First-principles data

Ru3Ti2Sc [#123], substitutional gold on the ruthenium site (next to 6 Ru and 8 Ti), 1 in 12; mBEEF (remark: doubtful); D(E) averaged from about 0.4 eV below to about 0.4 eV above E_F 0.305 states/eV per atom
Pt2Nb [#71], substitutional lead on the platinum site, 1 in 18; HSE06 hybrid DFT; D(E) averaged from about 0.4 eV below to about 0.4 eV above E_F 0.383 states/eV per atom
Cr2SrBa2O8 [#160], neutral chromium vacancy (site 1 of 2), 26-atom cell, from the pure elements; r2SCAN meta-GGA; E_f 11.62 eV
Ni3Ca2As4 [#99], substitutional phosphorus on the arsenic site (5-fold site), 1 in 16; PBEsol+DMFT; maximum PM-phase persistent d-shell moment 0.092 μ_B; largest instantaneous d-shell magnetic moment 0.993 μ_B
In5ZnPd6 [#12], (010) facet, 13.7 Å film; MACE-MPA-0 (machine-learned potential); surface energy σ 0.64 J m-2
Hg6SSe5 [#8], neutral interstitial selenium, 24-atom cell; HSEsol; theoretical largest energy gap near the Fermi level 0.291 eV; theoretical electronic gap between occupied and empty levels 0.291 eV
RhMn3 [#221], (111) facet, 4.1 Å film; WC; D(E) averaged from about 0.2 eV below to about 0.2 eV above E_F 1.453 states/eV per atom
PtCo4Mn3 [#115], substitutional iridium on the cobalt site (site 2 of 3), 1 in 16; GGA-PBEsol (remark: doubtful); D(E) averaged from about 0.4 eV below to about 0.4 eV above E_F 1.133 states/eV per atom; spin polarization around the Fermi energy -30.73 %; total magnetization of the cell 8.309 μ_B; maximum atom-resolved spin moment 2.915 μ_B
Al4GaIn3As8 [#6]; PET-MAD-S 1.6 (machine-learned potential); bulk modulus K 62 GPa
Al2Ag3Au3 [#189]; PET-OMat-S (machine-learned potential); E_form -0.24 eV atom⁻¹
Ga4Zn3PtBa2 [#115], neutral interstitial barium, 30-atom cell; r2SCAN+SOC; D(E) averaged from about 0.4 eV below to about 0.4 eV above E_F 0.466 states/eV per atom
Hf2C [Fd-3m], Ti substituting for Hf, 1 in 32; GGA-PBEsol; D(E) averaged from about 0.4 eV below to about 0.4 eV above E_F 0.380 states/eV per atom
PtSnS3Se [#12], neutral antisite platinum on the tin sublattice (next to 4 S and 2 Se), 48-atom cell; evGW0@r2SCAN; theoretical largest energy gap near the Fermi level 1.737 eV; theoretical electronic gap between occupied and empty levels 1.737 eV
Hf2Ta2S5Se3 [P3m1], neutral Se vacancy (site 1 of 3), 36-atom cell; optB88-vdW (remark: doubtful: the cell's symmetry or starting geometry may have kept it from a lower structure); D(E) averaged from about 0.4 eV below to about 0.4 eV above E_F 0.490 states/eV per atom
Ag2ZnSiS2Se2 [P1]; HSE06 hybrid DFT; theoretical bandgap energy 1.89 eV
AlGaSe3, neutral antisite aluminum on the gallium sublattice in a sheet, 60-atom cell; GGA-PBEsol; conduction band minimum below the vacuum level 4.12 eV
Au2AsPO8 [#81]; MACE-MPA-0 (machine-learned potential); mean atomic volume 14.1 A^3/atom
Hf2S3Se, substitutional tellurium on the selenium site in a sheet, 1 in 6; GGA-PBEsol; substitutional energy 0.87 eV
CuRu2Nb [#123], substitutional gold on the ruthenium site, 1 in 16; r2SCAN meta-GGA; D(E) averaged from about 0.4 eV below to about 0.4 eV above E_F 0.786 states/eV per atom
Zn3HgS3Te [#8], substitutional indium on the mercury site, 1 in 4; HSE06 hybrid DFT (remark: doubtful); theoretical largest energy gap near the Fermi level 0.328 eV
Mo8Nb2Hf [#12], (110) facet, 9.3 Å film; HSEsol (remark: doubtful: it includes the strain energy of another functional's geometry); surface energy σ 3.49 J m-2
Al5Ga [#187], substitutional indium on the gallium site, 1 in 4; MS-B86bl (remark: doubtful: it includes the strain energy of another functional's geometry); substitutional energy 0.52 eV
Co3YO6 [#12], substitutional iridium on the cobalt site (site 1 of 2), 1 in 9; r2SCAN meta-GGA; substitutional energy 2.41 eV
Al2AgCuS3Te [#1]; GGA-PBEsol; bulk modulus K 71 GPa